DFT results

Formula; Space group; Theory; Result
TaTi3N; C2/m; r²SCAN; "volume-specific absorption cross-section σ_abs/V of a small sphere in H₂O (400–700 nm) 15 μm²/μm³; volume-specific absorption cross-section σ_abs/V of a small sphere in H₂O (700–1350 nm) 4.6 μm²/μm³"
FeCuAl2; P4/mmm; r²SCAN; "electric field gradient Vzz at Al -1.36 ×10²¹ V/m²; asymmetry parameter η of the Al EFG tensor 0.89; magnitude of CQ(Al) 4.82 MHz; highest nuclear quadrupole resonance frequency of aluminum 1.30 MHz"
ZnY6Se2S3; C2/m; r²SCAN; K0 80 GPa
Na3CrBO7P; P21/m; r2SCAN+U; me* 4.00 m0
CoV10; C2/m; r²SCAN; "magnetic polarization J 0.10 T; spin polarization at the Fermi level -6 %"
Rh3NbTi4; P4/mmm; r²SCAN; "plasma frequency 3.95 eV; root mean square (RMS) electron velocity on the Fermi surface 3.09 ×10⁵ m/s; ρ·λ 10.6 ×10⁻¹⁶ Ω m²; minimum plasma frequency 2.33 eV; largest intraband plasma frequency 4.55 eV; ρλ along the most favorable axis 8.13 ×10⁻¹⁶ Ω m²"
Ag5YbBa2S6; C2/m; r²SCAN; local magnetic moment on Yb 0.61 μ_B
In2Pt3NiLa2; P3m1; r²SCAN; calculated energy band gap 0.0 eV
cubic Ho2O3; -; r²SCAN; "stiffness coefficient c11 237 GPa; stiffness coefficient c12 121 GPa; stiffness coefficient c44 79.1 GPa"
W3O8; Pbam; r2SCAN+U; "modulus of rigidity (G) 91.4 GPa; elastic modulus (E) 237 GPa; ν 0.30; crystal density 8.07 g cm⁻³; modulus of hydrostatic compression 182 GPa; universal anisotropy index A^U 3.0"
CaFr2H4; I4/mmm; r²SCAN; "formation energy relative to the convex hull 0.0 meV atom⁻¹; crystal density 4.80 g cm⁻³; ΔHf (incl. SOC) -0.407 eV atom⁻¹"
AuRbCsBr; R3m; r2SCAN+rVV10; "m*_DOS (electrons) 0.43 m0; electron effective density of states (Nc) at 300 K 7e+18 cm⁻³; energy difference between the first and second conduction bands 2.20 eV; mh* 4.1 m0; hole DOS effective mass 11 m0; effective density of states at the valence band edge at 300 K 8.7e+20 cm⁻³"
Sc2RhGa; Fm-3m; r²SCAN; "average volume of scandium atoms by Bader partitioning 11.0 Å³; average volume of rhodium atoms by Bader partitioning 26.5 Å³; average volume of gallium atoms by Bader partitioning 22.3 Å³"
HfGeS; I4/mmm; r²SCAN; g(EF) 0.25 per eV per atom
Ni2HfSi2; I4/mmm; r²SCAN; "nearest-neighbour Ni–Si distance 2.24 Å; nearest-neighbour Hf–Si distance 2.88 Å"
MgAg2Cs2Br6; R-3m; r2SCAN+rVV10; me* 0.29 m0
Ni4CdO8; R-3m; HSE06; calculated energy band gap 1.4 eV
Ga7Pt12La2; P-6; r²SCAN; g(EF) 0.36 per eV per atom
Ca5Ge2N6; C2/m; r2SCAN shifted to the HSE06 gap; "static refractive index n(0) 2.21; ε_inf 4.88; refractive index at 589 nm 2.30; Δn(λ → ∞) 0.067; double refraction for 589 nm light 0.086; Abbe number Vd 18"
PtRuMg4Ge2; P-6m2; r²SCAN; N(EF) with SOC 0.21 per eV per atom
Cs2RbSn2Br7; I4/mmm; r2SCAN+rVV10; "magnitude of CQ(Rb) 1.76 MHz; highest nuclear quadrupole resonance frequency of rubidium 0.879 MHz; electric field gradient Vzz at Sn -0.41 ×10²¹ V/m²; asymmetry parameter η of the Sn EFG tensor 0.00"
ZrRuGe; Ima2; r²SCAN; "modulus of rigidity (G) 100 GPa; elastic modulus (E) 257 GPa; ν 0.28; crystal density 8.89 g cm⁻³; modulus of hydrostatic compression 193 GPa; universal anisotropy index A^U 0.07"
In4CuPdSr2; Amm2; r²SCAN; "electric field gradient Vzz at Pd 5.11 ×10²¹ V/m²; asymmetry parameter η of the Pd EFG tensor 0.39; magnitude of CQ(Pd) 81.5 MHz; highest nuclear quadrupole resonance frequency of palladium 23.8 MHz; electric field gradient Vzz at Cu -1.57 ×10²¹ V/m²; asymmetry parameter η of the Cu EFG tensor 0.62"
Rb3BiV2O8; P-3m1; r²SCAN; "3d orbital population per V atom (occupied states) 3.0; mean energy of the filled vanadium 3d states measured from the valence band edge -2.78 eV; 2p orbital population per O atom (occupied states) 4.9; mean energy of the filled oxygen 2p states measured from the valence band edge -1.77 eV"
Ga6Ge5; R-3c; r²SCAN; "solar-weighted absorptance of an optically thick sample 37 %; luminous transmittance of a 10 nm thick film 8 %; width of the energy range where the principal components of Re ε differ in sign 0.00 eV; average interband dielectric loss factor ε″ over the 800–2500 nm band 24"
InLaTeO6; P-31c; r²SCAN; "average volume of lanthanum atoms by Bader partitioning 19.5 Å³; average volume of indium atoms by Bader partitioning 11.8 Å³; average volume of tellurium atoms by Bader partitioning 8.5 Å³; average volume of oxygen atoms by Bader partitioning 15.0 Å³"
PdAsTe; P213; r²SCAN; formation energy -0.3 eV atom⁻¹
W3Nb; Immm; r²SCAN; "modulus of rigidity (G) 127 GPa; elastic modulus (E) 331 GPa; ν 0.30; crystal density 16.4 g cm⁻³; modulus of hydrostatic compression 281 GPa; universal anisotropy index A^U 0.12"
Bi2YO4Te; P4/mmm; r²SCAN; "4d orbital population per Y atom (occupied states) 1.1; yttrium 4d band centre (filled states only, Fermi level at zero) -3.93 eV; 6s orbital population per Bi atom (occupied states) 1.7; bismuth 6s band centre (filled states only, Fermi level at zero) -9.21 eV; 6p orbital population per Bi atom (occupied states) 1.5; bismuth 6p band centre (filled states only, Fermi level at zero) -4.26 eV"
Ba2SiSe4; P21/c; HSE06; calculated energy band gap 3.1 eV
Al9PtBa; P63/mmc; r²SCAN; formation energy -0.4 eV atom⁻¹
ordered Mg0.5Zn1.5Al; C2/c; r²SCAN; "plasma frequency 8.56 eV; root mean square (RMS) electron velocity on the Fermi surface 12.2 ×10⁵ m/s; ρ·λ 8.72 ×10⁻¹⁶ Ω m²; minimum plasma frequency 8.35 eV; largest intraband plasma frequency 8.91 eV; ρλ along the most favorable axis 8.25 ×10⁻¹⁶ Ω m²"